(100) ordered ZnS0.6Se0.4 surface [C2], 8.6 Å thick layer
functional: LDA
E_vac − E_VBM: 5.7 eV

SnGe2 [P3m1], (11-20) surface, 6.3 Å film, hydrogen-capped
functional: PBEsol
E_vac − E_VBM: 4.6 eV

(11-20) C2 Hf1 Si1 surface [R3m], 8.3 Å thick layer
functional: PBE0@PBE
E_vac − E_VBM: 4.5 eV

ordered Mg0.5Cd0.5Cl2, neutral V_Cd center in a sheet, simulation box of 24 atoms
functional: PBEsol
E_vac − E_VBM: 7.5 eV

(11-20) Al3 As1 N1 P1 surface [P3m1], 3.7 Å thick layer
functional: PBE
E_vac − E_VBM: 5.3 eV

(010) ordered Ga0.75Al0.25N surface [Cm], 4.7 Å thick layer
functional: LDA
E_vac − E_VBM: 5.8 eV

ordered WS1.5Se0.5 [Pmn2_1], 2D form, thickness 1 layer
functional: LDA
remark: doubtful
E_vac − E_VBM: 5.6 eV

YBiI6 [R3], sheet, 1 layer
functional: HSE06@PBE
E_vac − E_VBM: 7.1 eV

Hf1 S1 Se1 [C2/m], 2D form, thickness 1 layer
functional: LDA
E_vac − E_VBM: 5.9 eV

Hf1 O4 Sn1, (010)-oriented film, ~7 Å thick ({100} of the parent tetragonal lattice), outermost O replaced by Se
functional: optB88-vdW
E_vac − E_VBM: 5.9 eV

(110) Ba2 Te3 surface [I4_1md], 4.7 Å thick layer
functional: optB88-vdW
E_vac − E_VBM: 4.5 eV

(100) perovskite BaZrS3 surface, 10.6 Å thick layer
functional: PBEsol
E_vac − E_VBM: 5.8 eV

(100) Hg3 S2 Se1 surface [I-4m2], 8.4 Å thick layer
functional: PBEsol
E_vac − E_VBM: 5.4 eV

(110) ordered Ge0.875Si0.125 surface [C2/m], 13.0 Å thick hydrogen-passivated film
functional: r²SCAN
E_vac − E_VBM: 4.6 eV

cubic K3Sb [Fm-3m], (110) surface, 11.9 Å film
functional: HSE06@PBE
E_vac − E_VBM: 2.9 eV
expt.: K3Sb (phase not stated): ionisation energy 2.6 eV (film, photoelectric threshold energy, photoemission threshold)

F2 Sr1, (111)-oriented film, around 10 angstroms thick, outermost fluorine swapped out for hydrogen
functional: PBEsol
E_vac − E_VBM: 5.6 eV